Simulation summary

## Pd2Cu2InSn (I4mm)
HISS results
remark: without LO-TO splitting
highest Γ-point phonon frequency: 196 1/cm

## RbRaF6 (Pm-3)
r2SCAN results
remark: without LO-TO splitting
highest Γ-point phonon frequency: 315 1/cm

## Mn4Al3Si (P4/mmm), +2.25% biaxial strain in the (001) plane, other dimensions held
MACE-MPA-0 (machine-learned potential) results
remark: doubtful: it relaxed to a cell whose proportions differ from the given one's by over 8%; without LO-TO splitting
highest Γ-point phonon frequency: 266 1/cm

## BaPtAlSn2 (Imm2), on the lattice of BaPtInSn2
PBEsol results
remark: without LO-TO splitting
highest Γ-point phonon frequency: 205 1/cm

## KBiO2 (C2/c), +3% (010) biaxial strain
PBEsol results
remark: without LO-TO splitting
highest Γ-point phonon frequency: 506 1/cm

## silver aluminum telluride (P-4m2)
ωB97X results
remark: without LO-TO splitting
highest Γ-point phonon frequency: 357 1/cm

## AlSc2In (Pmmm), lattice parameters set to MgSc2In values
r2SCAN results
remark: without LO-TO splitting
highest Γ-point phonon frequency: 227 1/cm

## LuCo2Ge2 (I4/mmm), under uniaxial strain of -1.5% in the [001] direction
r2SCAN results
remark: without LO-TO splitting
highest Γ-point phonon frequency: 317 1/cm